Computed values

According to ωB97M-V/SMD//B3LYP-D4 with no outer waters, aqueous [Co(C2H8N2)(H2O)4]²⁺ (octahedral, quartet, ligand bound by 2 amine N; ligand, in any protonation state: ethylenediamine) has a lowest Wiberg bond order from Co to the ligand's amine N of 0.21, a highest Wiberg bond order from Co to the ligand's amine N of 0.22, a lowest Wiberg index between cobalt and an aqua ligand of 0.14 and a largest Wiberg index between cobalt and any aqua ligand of 0.15.